Computed values

Formula  Symmetry  System  Method  Remark  ¹⁷O quadrupole coupling constant [MHz]  Spin density integrated over the atom's Voronoi cell [electrons]
α-quartz O2Si  No. 154  Ir substituting for Si (Ir_Si), charge -3, spin 1, about C1 symmetry, nucleus: O with 1 Si at 1.56 Å and 1 Ir at 2.18 Å, 2.18 Å from the atom with the most spin  r²SCAN on HSE06 geometries  the ground state is unsure  -3.77  0.160